Simulation summary

According to r²SCAN, vacancy-mediated Os diffusion in MoN (space group Pnma) (substituting for Mo, with an Mo vacancy partner, cell setting b < c < a) has a q_Bader(Os) at the transition state of 1.14 e, a local magnetic moment on Os in the transition state of 0.03 μ_B, a relaxation volume at the saddle point of -1.9 Å³, a nearest osmium-nitrogen distance at the transition state of 2.10 Å and a nearest osmium-molybdenum distance at the transition state of 2.67 Å. At the r²SCAN level, a substitutional Os impurity at the N site (Os_N) in V₂N (space group P-31m) (lowest-energy inequivalent site) shows a QTAIM atomic charge q(Os) of -1.88 e, an Os magnetic moment of 0 μ_B, a V_rel of 15.1 Å³ and a shortest Os-V interatomic distance of 2.20 Å. At the r²SCAN level, Os on W's site in WSi2 (space group I4/mmm) shows a QTAIM atomic charge q(Os) of -1.09 e, an Os magnetic moment of 0 μ_B, a V_rel of -1.7 Å³, a shortest Os-Si interatomic distance of 2.63 Å and a shortest Os-W interatomic distance of 3.18 Å.